First-principles data

| compound | system | theory | Si-F Wiberg bond order (bond to the leaving group) | intrinsic atomic orbital charge on the central Si [e] | intrinsic atomic orbital charge on the leaving F [e] |
|---|---|---|---|---|---|
| the first intermediate in the aqueous cleavage of the Si-F bond of Si(OH)3-F by water | 6 further explicit waters, in pure water, associative path; at this point: adduct | ωB97M-V/SMD//B3LYP-D4 | 0.51 | 1.93 | -0.65 |